Simulation summary

r2SCAN run on Ba(ClO3)2·H2O (C2/c), hole trapped by its own lattice distortion finished: trapping energy = 1.16 eV, level above valence band = 2.74 eV, distortion energy = 1.58 eV
r2SCAN run on β-lithium boronitride, electron self-trapping (remark: the carrier may be free) finished: trapping energy = 0.42 eV, level below conduction band = 1.99 eV, distortion energy = 1.57 eV
HSE06 run on V0.25Sn0.75O2 (P42/mnm), statistically disordered mixed crystal finished: calculated band gap = 2.87 eV
HSE06 run on Cs2AgSbCl6 double perovskite (Fm-3m), (110) surface, ending in half a plane of Cl over Cs2AgSbCl2, from the bulk band edges finished: ionization potential = 6.12 eV